DFT results

TiMo2Se6 in P3m1, -0.5% biaxial strain in the (0001) plane by r2SCAN+D3(BJ) -> DOS near EF (about ±0.2 eV) 0.150 states/eV per atom, strain energy 0.663 meV atom⁻¹, average in-plane stress (tensile positive) -1.057 GPa
Ir2ZnGe in P4/mmm by r2SCAN-L -> DOS near EF (about ±0.2 eV) 0.398 states/eV per atom
Y5ScWO12 in P1 by r2SCAN+rVV10 -> alloy formation enthalpy from the R-3 parent compounds Sc6WO12 and Y6WO12 5.779 meV atom⁻¹
ZnAsP in Cm by r²SCAN -> enthalpy of formation 0.22 eV/atom
Y3Mg2In in P4/mmm, #123 by optB88-vdW -> DOS near EF (about ±0.2 eV) 1.068 states/eV per atom
Al2PN in P-4m2, #115 by r²SCAN -> DOS near EF (about ±0.4 eV) 0.101 states/eV per atom, alloy formation enthalpy from the F-43m parent compounds AlP and AlN 311.8 meV atom⁻¹
MgCa2F6 in P-31m, +1.5% uniaxial strain along [0001] by PBEsol -> atomic volume 13.5 Å3/atom
ZrPdSn in F-43m, #216 by evGW@r2SCAN -> calculated direct band gap 1.742 eV